Compound & Symmetry & Method & Result \\
\hline
Co6Ge2B & Amm2 & r2SCAN & 58.4 nm reflectivity calculated with time-dependent DFT 19.5 %; 30.4 nm reflectivity calculated with time-dependent DFT 0.86 %; TDDFT absorption depth at 58.4 nm 8.0 nm; TDDFT absorption depth at 30.4 nm 18.6 nm \\
Os & Fm$\bar{3}$m & r2SCAN & E$_f$ 0.16 eV per atom \\